compound; space group; system; method; remark; classical capture barrier from the configuration-coordinate curves (electron capture at charge +4) [eV]
monoclinic hafnium oxide; P2₁/c; substitutional Te on the O site (TeO), on the O site with 4 Hf neighbours at a mean 2.20 Å, net spin 0 μB at charge +4 and 1 μB at charge +3; hybrid DFT (HSE06); "it has rearranged away from the named sites; one charge is never the lowest (negative U); an unsure charge correction; from an extrapolated curve; such barriers missed their lab check, and real ones can be far lower"; 0.57